Simulation summary

Re1 S6 V2 [Cm, #8] ([010] axis strained uniaxially by +1.5%) was studied in r²SCAN+D3(BJ), where its largest V–ligand distance in the first coordination shell equals 2.347 angstrom and its mean ε_trans equals -0.334 %.
Within DFT (PBEsol), Ba2 Fe1 Pb1 S6 [P4/mmm, #123] is found to have a net magnetization of 0.4 μ_B/atom.
Co4 Pt1 Ti1 [F4̄3m, #216] (under biaxial strain of -1% in the (111) plane) was studied in DFT (PBEsol), where its total energy per atom referenced to zero strain equals 2.822 meV per atom and its average in-plane stress (σ_xx + σ_yy)/2 (tensile > 0) equals -3.754 GPa.
Within r²SCAN+D4, α-tetrathiafulvalene (C₆H₄S₄) ((001) biaxial strain, ε_∥ = +1.5%, ε_⊥ = 0) is found to have a harmonic mean of the directional hole effective masses of 2.337 m_0, a total energy per atom referenced to zero strain of 0.475 meV per atom and an average in-plane stress (σ_xx + σ_yy)/2 (tensile > 0) of 0.348 GPa.